DFT results

formula; symmetry; method; shear elastic modulus [GPa]; Young's modulus [GPa]
FeUO4; Pca21; r2SCAN+U; 53; 141
Mg4SiS6; Cc; DFT (r2SCAN); 21; 54
La2Ni4AlSi3; P-4m2; DFT (r2SCAN); 54; 141
ordered CdTe0.8S0.2; R3m; r2SCAN+rVV10; 14; 37
Ba2CdS3; Pnma; DFT (r2SCAN); 25; 62
PtTe5; P-3m1; DFT (r2SCAN); 14; 34
MgIn5S8; R-3m; DFT (r2SCAN); 19; 53
Bi2Se2S; R-3m; r2SCAN+D4; 19; 48